Relaxed structures from a DFT study of W(CO)6 adsorbed on α-cristobalite SiO2(101) with 4.9 F per nm²

They can include metastable forms and reference structures, such as a clean host or a free molecule. Learned potentials proposed many of the starting structures, and made any amorphous part.

A slab (C6F8H8O62Si32W), relaxed in r2SCAN+rVV10 with the first 40 atoms held:
117
Lattice="12.8567 0 0 -2.0524 12.6918 0 0 0 29" pbc="T T F"
H 7.08 2.814 5
H 3.353 5.987 5
H -0.375 9.16 5
H 8.755 12.333 5
H 1.73 0.184 5.474
H 10.859 3.357 5.474
H 7.132 6.53 5.474
H 3.405 9.703 5.474
O 5.86 1.102 6.332
O 2.133 4.275 6.332
O 11.262 7.448 6.332
O 7.535 10.621 6.332
Si 6.589 2.542 6.355
Si 2.862 5.715 6.355
Si -0.866 8.888 6.355
Si 8.264 12.061 6.355
Si 2.254 0.294 6.843
O 9.267 0.518 6.773
Si 11.383 3.467 6.843
O 5.539 3.691 6.773
Si 7.656 6.64 6.843
O 1.812 6.864 6.773
Si 3.929 9.813 6.843
O 10.941 10.037 6.773
O 0 2.816 6.898
O 9.129 5.989 6.898
O 5.402 9.162 6.898
O 1.675 12.335 6.898
Si 5.232 0.017 7.345
O 2.383 1.84 7.29
Si 1.505 3.19 7.345
O 11.512 5.013 7.29
Si 10.634 6.363 7.345
O 7.785 8.186 7.29
Si 6.907 9.536 7.345
O 4.058 11.358 7.29
O 7.806 2.577 7.414
O 4.078 5.75 7.414
O 0.351 8.923 7.414
O 9.48 12.096 7.414
Si 9.104 1.72 7.841
Si 5.377 4.891 7.847
Si 1.649 8.064 7.845
Si 10.778 11.237 7.846
O 10.409 2.673 7.867
O 6.68 5.846 7.865
O 2.953 9.02 7.866
O -0.774 12.193 7.866
O 5.267 0.648 8.832
O 1.535 3.811 8.838
O 10.658 6.99 8.835
O 6.937 10.171 8.831
O 8.894 1.128 9.325
O 5.182 4.296 9.333
O 1.451 7.466 9.329
O 10.579 10.643 9.331
Si 4.733 0.348 10.324
O 0.299 2.07 10.344
Si 1.012 3.519 10.336
O 9.436 5.226 10.322
Si 10.133 6.684 10.33
O 5.69 8.405 10.29
Si 6.405 9.853 10.32
O 1.952 11.599 10.305
O 11.011 0.604 10.822
Si 9.532 1.244 10.804
O 3.682 1.489 10.762
Si 5.81 4.429 10.819
O -0.046 4.658 10.766
Si 2.08 7.604 10.813
O 9.061 7.803 10.774
Si -1.654 10.763 10.818
O 5.332 10.972 10.768
O 7.287 3.783 10.858
O 3.553 6.949 10.859
O -0.173 10.121 10.854
O 2.22 9.154 11.244
Si 12.503 0.958 11.308
O 9.661 2.782 11.281
Si 8.789 4.133 11.313
O 5.945 5.976 11.26
Si 5.059 7.315 11.293
Si 1.329 10.49 11.294
O -1.524 12.308 11.274
O 5.959 0.379 11.372
O 2.242 3.574 11.378
O 11.365 6.745 11.369
O 7.63 9.898 11.367
O 8.578 0.421 11.801
Si 3.532 2.712 11.807
O 4.844 3.637 11.832
Si -0.2 5.888 11.803
O 1.113 6.816 11.828
Si 8.92 9.041 11.806
O 10.248 9.943 11.817
Si 5.198 12.21 11.793
F 5.08 7.912 12.747
F 12.479 1.527 12.776
F 8.819 4.718 12.773
F 1.349 11.067 12.756
F -0.419 5.334 13.25
F 3.311 2.145 13.251
F 8.697 8.49 13.256
F 4.998 11.675 13.256
O 8.622 11.828 13.689
O 7.272 2.298 13.783
C 8.028 1.851 14.52
C 8.13 12.526 14.454
O 11.488 3.32 15.168
C 10.719 2.512 15.408
W 9.346 1.054 15.858
C 5.926 12.279 16.293
O 5.167 11.462 16.531
C 10.637 0.274 17.249
C 8.555 2.255 17.323
O 9.299 12.538 18.03
O 8.126 2.919 18.146

A slab (C6F8H8O62Si32W), relaxed in r2SCAN+rVV10 with the first 40 atoms held:
117
Lattice="12.8567 0 0 -2.0524 12.6918 0 0 0 29" pbc="T T F"
H 7.08 2.814 5
H 3.353 5.987 5
H -0.375 9.16 5
H 8.755 12.333 5
H 1.73 0.184 5.474
H 10.859 3.357 5.474
H 7.132 6.53 5.474
H 3.405 9.703 5.474
O 5.86 1.102 6.332
O 2.133 4.275 6.332
O 11.262 7.448 6.332
O 7.535 10.621 6.332
Si 6.589 2.542 6.355
Si 2.862 5.715 6.355
Si -0.866 8.888 6.355
Si 8.264 12.061 6.355
Si 2.254 0.294 6.843
O 9.267 0.518 6.773
Si 11.383 3.467 6.843
O 5.539 3.691 6.773
Si 7.656 6.64 6.843
O 1.812 6.864 6.773
Si 3.929 9.813 6.843
O 10.941 10.037 6.773
O 0 2.816 6.898
O 9.129 5.989 6.898
O 5.402 9.162 6.898
O 1.675 12.335 6.898
Si 5.232 0.017 7.345
O 2.383 1.84 7.29
Si 1.505 3.19 7.345
O 11.512 5.013 7.29
Si 10.634 6.363 7.345
O 7.785 8.186 7.29
Si 6.907 9.536 7.345
O 4.058 11.358 7.29
O 7.806 2.577 7.414
O 4.078 5.75 7.414
O 0.351 8.923 7.414
O 9.48 12.096 7.414
Si 9.104 1.72 7.842
Si 5.377 4.891 7.846
Si 1.65 8.065 7.844
Si 10.779 11.238 7.846
O 10.408 2.674 7.866
O 6.68 5.846 7.865
O 2.953 9.02 7.865
O -0.775 12.193 7.865
O 5.267 0.647 8.833
O 1.533 3.805 8.84
O 10.654 6.982 8.838
O 6.938 10.17 8.832
O 8.896 1.128 9.325
O 5.18 4.298 9.333
O 1.454 7.468 9.329
O 10.581 10.645 9.332
Si 4.708 0.365 10.319
Si 0.989 3.54 10.336
O 9.398 5.256 10.349
Si 10.116 6.704 10.335
O 5.659 8.428 10.292
Si 6.387 9.87 10.317
O 1.901 11.629 10.299
O 0.246 2.105 10.356
O 3.673 1.527 10.737
O -0.048 4.706 10.742
O 5.321 11.004 10.743
Si 9.515 1.257 10.811
Si 5.795 4.443 10.823
Si 2.071 7.626 10.816
O 9.059 7.847 10.755
Si -1.667 10.784 10.825
O 10.987 0.604 10.859
O 7.266 3.785 10.88
O 3.539 6.96 10.885
O -0.195 10.127 10.89
O 5.94 5.995 11.246
O 2.219 9.183 11.222
Si 12.483 0.975 11.32
O 9.652 2.8 11.271
Si 8.769 4.143 11.328
Si 5.049 7.33 11.299
Si 1.314 10.509 11.297
O -1.527 12.336 11.255
O 5.919 0.379 11.384
O 2.207 3.581 11.393
O 11.341 6.763 11.383
O 7.598 9.911 11.38
O 8.537 0.457 11.805
Si 3.513 2.731 11.802
O 4.811 3.675 11.835
Si -0.211 5.917 11.798
O 1.089 6.863 11.834
Si 8.902 9.067 11.805
O 10.214 9.993 11.826
Si 5.172 12.224 11.788
F 12.476 1.525 12.795
F 8.799 4.7 12.799
F 5.089 7.919 12.756
F 1.362 11.08 12.761
F 3.306 2.14 13.239
F -0.412 5.341 13.239
F 8.69 8.494 13.247
F 4.986 11.664 13.243
O 8.527 11.854 13.735
O 7.097 2.26 13.778
C 7.866 1.839 14.516
C 8.03 12.571 14.478
O 11.22 3.468 15.034
C 10.509 2.626 15.329
W 9.224 1.116 15.855
C 5.87 12.296 16.335
O 5.143 11.454 16.587
C 10.581 0.443 17.24
C 8.388 2.305 17.305
O 11.339 0.082 18.014
O 7.925 2.956 18.12

A slab (C6F8H8O62Si32W), relaxed in r2SCAN+rVV10 with the first 40 atoms held:
117
Lattice="12.8567 0 0 -2.0524 12.6918 0 0 0 29" pbc="T T F"
H 7.08 2.814 5
H 3.353 5.987 5
H -0.375 9.16 5
H 8.755 12.333 5
H 1.73 0.184 5.474
H 10.859 3.357 5.474
H 7.132 6.53 5.474
H 3.405 9.703 5.474
O 5.86 1.102 6.332
O 2.133 4.275 6.332
O 11.262 7.448 6.332
O 7.535 10.621 6.332
Si 6.589 2.542 6.355
Si 2.862 5.715 6.355
Si -0.866 8.888 6.355
Si 8.264 12.061 6.355
Si 2.254 0.294 6.843
O 9.267 0.518 6.773
Si 11.383 3.467 6.843
O 5.539 3.691 6.773
Si 7.656 6.64 6.843
O 1.812 6.864 6.773
Si 3.929 9.813 6.843
O 10.941 10.037 6.773
O 0 2.816 6.898
O 9.129 5.989 6.898
O 5.402 9.162 6.898
O 1.675 12.335 6.898
Si 5.232 0.017 7.345
O 2.383 1.84 7.29
Si 1.505 3.19 7.345
O 11.512 5.013 7.29
Si 10.634 6.363 7.345
O 7.785 8.186 7.29
Si 6.907 9.536 7.345
O 4.058 11.358 7.29
O 7.806 2.577 7.414
O 4.078 5.75 7.414
O 0.351 8.923 7.414
O 9.48 12.096 7.414
Si 9.104 1.718 7.845
Si 5.376 4.892 7.846
Si 1.649 8.066 7.841
Si 10.779 11.237 7.847
O 10.408 2.674 7.866
O 6.68 5.847 7.865
O 2.954 9.019 7.866
O -0.774 12.192 7.865
O 5.253 0.636 8.838
O 1.537 3.826 8.831
O 10.669 6.996 8.832
O 6.936 10.155 8.838
O 8.908 1.121 9.329
O 5.178 4.298 9.332
O 1.441 7.473 9.324
O 10.583 10.643 9.333
Si 4.725 0.353 10.337
O 0.279 2.071 10.293
Si 0.997 3.518 10.319
O 9.377 5.271 10.299
Si 10.121 6.704 10.32
Si 6.402 9.88 10.336
O 5.67 8.441 10.351
O 1.962 11.594 10.355
O 9.079 7.856 10.749
Si 9.534 1.273 10.813
O 3.663 1.489 10.765
Si 5.796 4.432 10.822
O -0.076 4.643 10.753
O 3.545 6.949 10.84
Si 2.069 7.596 10.806
Si -1.651 10.782 10.821
O 5.358 11.036 10.753
O 11.005 0.612 10.868
O 7.271 3.779 10.874
O -0.177 10.128 10.869
O 9.678 2.827 11.228
Si 12.512 0.977 11.296
Si 8.777 4.156 11.294
O 5.934 5.982 11.258
Si 5.038 7.315 11.313
O 2.204 9.136 11.273
Si 1.324 10.481 11.327
O -1.51 12.331 11.253
O 5.957 0.418 11.376
O 2.214 3.567 11.373
O 11.339 6.723 11.378
O 7.627 9.926 11.385
O 8.562 0.498 11.833
Si 3.511 2.716 11.807
O 4.83 3.633 11.825
Si -0.218 5.871 11.79
O 1.102 6.787 11.802
Si 8.924 9.069 11.804
O 10.23 10.004 11.835
Si 5.202 12.256 11.8
F 12.541 1.569 12.752
F 8.814 4.729 12.757
F 5.023 7.873 12.786
F 1.344 11.035 12.8
F -0.408 5.319 13.247
F 8.708 8.491 13.244
F 4.992 11.691 13.244
F 3.292 2.154 13.252
O 3.185 5.519 13.699
O -0.33 8.562 13.795
C 2.685 6.22 14.456
C 0.448 8.147 14.529
O 3.79 9.811 15.042
C 3.089 8.959 15.332
W 1.823 7.432 15.853
C 0.545 5.9 16.334
O -0.167 5.045 16.588
C 3.199 6.758 17.22
C 0.987 8.606 17.314
O 3.967 6.393 17.981
O 0.526 9.253 18.134
